First-principles data

Compound  Case  Theory  Remark  ³³S Fermi contact hyperfine coupling [MHz]  ³³S anisotropic hf interaction constant b (A_parallel = a_iso + 2b) [MHz]
monoclinic hafnium oxide  pair made of a substitutional Ti impurity at the Hf site and a substitutional S impurity at the O site, charge -2, spin 1, on the O site with 3 Hf at a mean 2.08 Å, about C1 symmetry, nucleus: S with 1 Ti at 2.33 Å and 3 Hf at 2.36 to 3.07 Å, part of the defect, 2.33 Å from the atom with the most spin  r2SCAN on HSE06 geometries  the isotropic part lacks core polarization  -5.35  0.26